formula; symmetry; method; formation energy [eV/atom]
Zr3Ir2CuGa2Al; Amm2; DFT (r2SCAN); -0.81
La2CdIn; Fm-3m; DFT (r2SCAN); -0.53
PdCu5; Cmmm; DFT (r2SCAN); -0.07
Cr2MoO8; Cm; r2SCAN+U+rVV10; -1.73
PbCeTeO6; P-31c; DFT (r2SCAN); -1.94
AgAl6; R-3; DFT (r2SCAN); 0.03
Ca7Ni4Ge13; P4/m; DFT (r2SCAN); -0.53
Cr6CN2; P-31m; DFT (r2SCAN); -0.29
Ba2TmReO6; Fm-3m; DFT (r2SCAN); -2.97
NaPmCr2O8; I-4m2; DFT (r2SCAN); -2.39
KTbTeSe; R3m; r2SCAN+rVV10; -1.85
MnGa5; I4/mcm; DFT (r2SCAN); -0.03